{"formula": "BiSbTe", "sg": "No. 62", "xc": "r²SCAN+rVV10", "bulk modulus K [GPa]": 28}
{"formula": "V2B3", "sg": "No. 63", "case": "Nb as a dilute alloying solute", "xc": "r2SCAN", "solution energy of Nb [eV]": -1.12, "solution enthalpy ΔH_sol of Nb at the solid solubility limit [eV]": 0.37, "Nb solute misfit volume ΔV [Å^3]": 4.9}
{"formula": "Al4GeO8", "sg": "No. 12", "xc": "r2SCAN", "density [g/cm3]": 3.99, "decomposition energy ΔEd (compound minus competing phases) [meV atom⁻¹]": 16, "cohesive energy of the solid [eV atom⁻¹]": 6.11, "experimental value": "Al4GeO8 (phase not stated): density = 3.63 g/cm³"}
{"formula": "ScAlGe", "sg": "No. 63", "xc": "r²SCAN, Reuss's bound at 300 K", "bulk modulus (Reuss bound) at 300 K calculated with r²SCAN [GPa]": 90.7}
{"formula": "Mg2Cr3O8", "sg": "P63mc", "xc": "HSE06", "remark": "the magnetic order is undecided", "largest local moment [Bohr magnetons]": 1.74, "saturation magnetic polarisation Js [T]": 0.52, "E(lowest non-FM order) − E(FM) [meV per magnetic atom]": 0.0}
{"formula": "Mg15PbB144N16", "sg": "No. 160", "xc": "r2SCAN", "density [g/cm3]": 2.80, "decomposition energy ΔEd (compound minus competing phases) [meV atom⁻¹]": 11, "cohesive energy of the solid [eV atom⁻¹]": 6.08}
{"formula": "SrSc2O4 (strontium scandate)", "sg": "No. 63", "xc": "HSE06", "calculated direct band gap [eV]": 4.58}
{"formula": "CaAl2Si2-type BaCd2As2", "sg": "No. 164", "xc": "r2SCAN", "volume per atom [Å³/atom]": 27.7}
{"formula": "V5Ga2C3", "sg": "No. 166", "case": "S as a dilute alloying solute", "xc": "r2SCAN", "enthalpy of solution of S substituting for C [eV]": 1.16, "C-site substitutional solution enthalpy of S at solute saturation [eV]": 2.91, "relaxation volume of S on the C site [Å^3]": 9.2}
{"formula": "Ca5Sn2", "sg": "No. 66", "xc": "r2SCAN", "density [g/cm3]": 3.19}
{"formula": "KZnSb", "sg": "P63/mmc", "case": "(11-24) surface", "xc": "r2SCAN", "surface formation energy [J/m²]": 0.41}
{"formula": "Tm3PtAg2", "sg": "No. 164", "xc": "r²SCAN+rVV10", "bulk modulus K [GPa]": 100}
{"formula": "Rh2O3(II)-type indium(III) oxide", "case": "(100)-oriented surface", "xc": "r2SCAN", "surface formation energy [J/m²]": 1.28}
{"formula": "AlTa2O6", "sg": "No. 136", "xc": "PBE0", "volume per atom [Å³/atom]": 10.7}
{"formula": "Ba3CaGe2", "sg": "Ibam", "xc": "r²SCAN+rVV10", "bulk modulus K [GPa]": 23}
{"formula": "BiSbTe3", "sg": "No. 10", "xc": "HSE06", "calculated direct band gap [eV]": 0.47, "calculated Eg (with SOC) [eV]": 0.16}
{"formula": "BiSc11W12O48", "sg": "No. 10", "xc": "r²SCAN+U", "largest local moment [Bohr magnetons]": 0.45, "saturation magnetic polarisation Js [T]": 0.00}
{"formula": "Sc3Rh2In3", "sg": "No. 189", "case": "(20-21)-oriented surface", "xc": "r2SCAN", "surface formation energy [J/m²]": 1.25}
{"formula": "Al3GeCN3", "sg": "No. 6", "case": "(010)-oriented surface", "xc": "r2SCAN", "surface formation energy [J/m²]": 2.57}
{"formula": "Ag2TeO4 (silver tellurate)", "sg": "No. 15", "xc": "r2SCAN", "volume per atom [Å³/atom]": 13.7}
{"formula": "gamma-tantalum oxynitride", "case": "Cd in an interstitial position", "xc": "the study of a defect (r²SCAN, against HSE06's band edges, with one trapped carrier's self-interaction removed)", "mid-gap defect formation energy in the most favourable chemical-potential limit [eV]": -0.19, "ΔEf of the interstitial (EF at mid-gap, μ of the pure element) [eV]": -0.19}
{"formula": "Na2Ag2Zn15", "sg": "No. 166", "xc": "r2SCAN", "formation energy [eV atom⁻¹]": -0.07}
{"formula": "Cu8Sn", "sg": "I4/mmm", "case": "(110) surface", "xc": "BEEF-vdW, on RPBE's structures", "remark": "relaxed again to a volume 8% larger than its try's", "H adsorption energy (BEEF-vdW) [eV]": 0.09}
{"formula": "Ba4PtTi3O12", "sg": "R-3m", "xc": "G0W0@r²SCAN, before the exciton", "calculated G₀W₀ quasiparticle gap (excitonic effects neglected) [eV]": 3.39}